Calculated properties

Q: What does HSE06, with r2SCAN's spin-orbit correction give for trigonal NaInP$_2$Se$_6$ (No. 163) (wavelength: 213, thickness: 1000, diameter: 30, bias: 2, gap: HSE06, bands: semilocal)?
A: The theoretical band gap energy E$_g$ of the photodiode material is 2.03 eV.

Task: estimate the HSE06, with r2SCAN's spin-orbit correction result for InGa3N4 (P-43m).
Answer: theoretical band gap energy E$_g$ of the photodiode material 2.14 eV

Task: estimate the HSE06, with r2SCAN's spin-orbit correction result for orthorhombic Cs$_2$Se (No. 62).
Answer: theoretical band gap energy E$_g$ of the photodiode material 2.87 eV

Task: estimate the HSE06, with r2SCAN's spin-orbit correction result for orthorhombic Ag$_2$GeO$_3$ (No. 19).
Answer: theoretical band gap energy E$_g$ of the photodiode material 1.48 eV

Q: What does HSE06, with r2SCAN's spin-orbit correction give for orthorhombic YAlN$_2$ (No. 33)?
A: The theoretical band gap energy E$_g$ of the photodiode material is 3.53 eV.

Task: estimate the HSE06, with r2SCAN's spin-orbit correction result for monoclinic InGa$_2$Te$_3$ (No. 12).
Answer: theoretical band gap energy E$_g$ of the photodiode material 1.55 eV

Task: estimate the HSE06, without spin-orbit coupling result for tetragonal LiCa$_2$CuN$_2$ (No. 136).
Answer: theoretical band gap energy E$_g$ of the photodiode material 2.12 eV

Task: estimate the HSE06, without spin-orbit coupling result for rhombohedral RbSmS$_2$ (No. 166) (remark: 4f levels left out).
Answer: theoretical band gap energy E$_g$ of the photodiode material 3.14 eV

Task: estimate the HSE06, with r2SCAN's spin-orbit correction result for pyrite-type GeO$_2$ (wavelength: 248, thickness: 2000, diameter: 50, bias: 3, gap: HSE06, bands: semilocal, permittivity: 4.8) (remark: with an input set by hand).
Answer: theoretical band gap energy E$_g$ of the photodiode material 3.14 eV

Task: estimate the HSE06, with r2SCAN's spin-orbit correction result for triclinic KAg$_3$TeSe (No. 2) (wavelength: 780, thickness: 2000, diameter: 20, bias: 3, gap: HSE06, bands: semilocal, electron mobility: 600) (remark: with an input set by hand).
Answer: theoretical band gap energy E$_g$ of the photodiode material 0.75 eV

Task: estimate the HSE06, with r2SCAN's spin-orbit correction result for SnIrTe (P21/c).
Answer: theoretical band gap energy E$_g$ of the photodiode material 0.43 eV

Task: estimate the HSE06, with r2SCAN's spin-orbit correction result for SrC4O4 (I4/mcm) (wavelength: 213, thickness: 1200, diameter: 40, bias: 3, gap: HSE06, bands: semilocal).
Answer: theoretical band gap energy E$_g$ of the photodiode material 3.90 eV

Task: estimate the HSE06, with r2SCAN's spin-orbit correction result for CsInS2 (C2/c).
Answer: theoretical band gap energy E$_g$ of the photodiode material 3.26 eV

Task: estimate the HSE06, with r2SCAN's spin-orbit correction result for SnAsSe (Pnna).
Answer: theoretical band gap energy E$_g$ of the photodiode material 1.62 eV

Task: estimate the HSE06, with r2SCAN's spin-orbit correction result for monoclinic Bi$_3$SbSe$_6$ (No. 11) (wavelength: 430, thickness: 500, diameter: 20, bias: 1.2, gap: HSE06, bands: semilocal).
Answer: theoretical band gap energy E$_g$ of the photodiode material 1.03 eV

Task: estimate the HSE06, with r2SCAN's spin-orbit correction result for Cs2Se5 (P212121).
Answer: theoretical band gap energy E$_g$ of the photodiode material 1.68 eV

Task: estimate the HSE06, with r2SCAN's spin-orbit correction result for monoclinic HfO$_2$ (No. 14).
Answer: theoretical band gap energy E$_g$ of the photodiode material 5.68 eV

Q: What does HSE06, with r2SCAN's spin-orbit correction give for TlCuTiSe3 (P21/m)?
A: The theoretical band gap energy E$_g$ of the photodiode material is 0.87 eV.

Task: estimate the HSE06, with r2SCAN's spin-orbit correction result for cubic ScRhTe (No. 216).
Answer: theoretical band gap energy E$_g$ of the photodiode material 1.00 eV

Q: What does HSE06, with r2SCAN's spin-orbit correction give for rhombohedral AgAsS$_2$ (No. 148)?
A: The theoretical band gap energy E$_g$ of the photodiode material is 2.15 eV.

Q: What does HSE06, with r2SCAN's spin-orbit correction give for alpha-Hf$_2$O(PO$_4$)$_2$ (wavelength: 248, thickness: 2000, diameter: 80, bias: 5, gap: HSE06, bands: semilocal, hole mobility: 1) (remark: with an input set by hand)?
A: The theoretical band gap energy E$_g$ of the photodiode material is 6.75 eV.

Q: What does HSE06, with r2SCAN's spin-orbit correction give for tetragonal BiAlSeCl$_4$ (No. 82)?
A: The theoretical band gap energy E$_g$ of the photodiode material is 2.20 eV.

Q: What does HSE06, with r2SCAN's spin-orbit correction give for orthorhombic YScO$_3$ (No. 73)?
A: The theoretical band gap energy E$_g$ of the photodiode material is 5.61 eV.

Task: estimate the HSE06, with r2SCAN's spin-orbit correction result for orthorhombic Li$_3$BiO$_4$ (No. 31).
Answer: theoretical band gap energy E$_g$ of the photodiode material 2.99 eV

Q: What does HSE06, with r2SCAN's spin-orbit correction give for rhombohedral MgSb$_2$Se$_4$ (No. 166)?
A: The theoretical band gap energy E$_g$ of the photodiode material is 0.66 eV.

Q: What does HSE06, with r2SCAN's spin-orbit correction give for monoclinic ordered AgIn$_{0.5}$Ga$_{0.5}$O$_2$ (No. 12) (wavelength: 355, thickness: 2000, diameter: 80, bias: 5, gap: HSE06, bands: semilocal)?
A: The theoretical band gap energy E$_g$ of the photodiode material is 1.75 eV.

Task: estimate the HSE06, with r2SCAN's spin-orbit correction result for monoclinic InTeCl (No. 14).
Answer: theoretical band gap energy E$_g$ of the photodiode material 2.39 eV

Task: estimate the HSE06, with r2SCAN's spin-orbit correction result for tetragonal NaCd$_2$BO$_4$ (No. 121).
Answer: theoretical band gap energy E$_g$ of the photodiode material 2.74 eV

Q: What does HSE06, without spin-orbit coupling give for PbFCl-type NdOCl (wavelength: 160, thickness: 2000, diameter: 50, bias: 3, gap: HSE06, bands: semilocal) (remark: 4f levels left out)?
A: The theoretical band gap energy E$_g$ of the photodiode material is 6.06 eV.

Q: What does HSE06, with r2SCAN's spin-orbit correction give for tetragonal AgHg$_2$AlSe$_4$ (No. 121)?
A: The theoretical band gap energy E$_g$ of the photodiode material is 0.90 eV.

Task: estimate the HSE06, with r2SCAN's spin-orbit correction result for PbUO4 (Pbcm).
Answer: theoretical band gap energy E$_g$ of the photodiode material 2.83 eV

Q: What does HSE06, with r2SCAN's spin-orbit correction give for rhombohedral SrGe(BO$_3$)$_2$ (No. 148)?
A: The theoretical band gap energy E$_g$ of the photodiode material is 6.50 eV.